GGA-PBEsol predicts that Zr$_{2}$MnCu (P4/mmm) (remark: without LO-TO splitting) has an ω$_{max}$(Γ) of 241 cm⁻¹.
optPBE-vdW gives W$_{4}$Mo$_{3}$ (R3m) a computed bandgap energy of 0.00 eV.
SOGGA gives a neutral Co monovacancy (next to 2 Co and 6 Fe) in Fe$_{3}$Co$_{4}$ (R3m) (28-atom supercell, Co-rich conditions) (remark: doubtful: it includes the strain energy of another functional's geometry) a ΔE$_{f}$ of 2.05 eV.
GGA-PBEsol gives Ba$_{2}$BiSb$_{3}$ (C2/m) (remark: doubtful) an energy relative to the composition-weighted average of BaBi$_{2}$ and BaSb$_{2}$ in their Fd-3m forms of -0.074 meV atom⁻¹.
SevenNet-0 (machine-learned potential) gives Nb2VNi (Ama2) a bulk elastic modulus of 192 GPa.
AM05 predicts that TiNb$_{2}$ (I4/mmm) has a near-Fermi-level density of states (DOS, window half-width ≈ 0.4 eV) of 1.593 states/eV per atom.
HSE06 hybrid DFT gives the (010) surface of Pd3NiZn2 (Cmmm) (6.3 Å film) (remark: doubtful) an electron work function of 4.50 eV.
HISS gives the (110) face of RhZnSn (F-43m) (10.7 Å slab) (remark: doubtful) a near-Fermi-level density of states (DOS, window half-width ≈ 0.2 eV) of 0.377 states/eV per atom.
HISS gives a thin film exposing the (010) face of PtCoGe (film thickness ~9 Å, plane indexed on the ordered lattice, Ru replacing the outermost Co atoms) (remark: doubtful) an electron work function of 4.78 eV.
GGA-PBEsol predicts that a neutral Sc-on-Co antisite in ScRh$_{2}$CoB (P4/mmm) (30-site supercell, all Δμ = 0 relative to the elemental phases) has a ΔE$_{f}$ of 0.47 eV.
rVV10 gives a neutral Mo monovacancy (site 1 of 2) in ZrWMo$_{2}$S$_{8}$ (P3m1) (calculated in a cell of 36 atoms) (remark: doubtful: the cells may differ in a second way, such as a distortion that only some of them made, so their differences needn't come from the stated change) a near-Fermi-level density of states (DOS, window half-width ≈ 0.4 eV) of 0.201 states/eV per atom.
r2SCAN meta-GGA gives substitutional Hf on the Ti site in Ti$_{2}$Co$_{3}$Ni (R-3m) (1/8 substitution) (remark: doubtful: the cells may be in different spin or electronic states, so their differences needn't come from the stated change) a near-Fermi-level density of states (DOS, window half-width ≈ 0.4 eV) of 0.929 states/eV per atom.
TM gives Re$_{3}$P$_{4}$ (P-1) a near-Fermi-level density of states (DOS, window half-width ≈ 0.4 eV) of 0.403 states/eV per atom.
r2SCAN meta-GGA gives neutral O at an interstitial site in PtNi$_{2}$B (Cmcm) (24-site supercell, all Δμ = 0 relative to the elemental phases) a ΔE$_{f}$ of 0.56 eV.
r2SCAN meta-GGA predicts that the (010) face of Sr$_{2}$ZnPBi (P2$_{1}$/m) (6.7 Å slab) has a computed E$_{g}$^dir of 0.976 eV.
r2SCAN meta-GGA predicts that the (100) surface of Sc2SbS (Pnma) (9.9 Å film) has a near-Fermi-level density of states (DOS, window half-width ≈ 0.2 eV) of 0.487 states/eV per atom.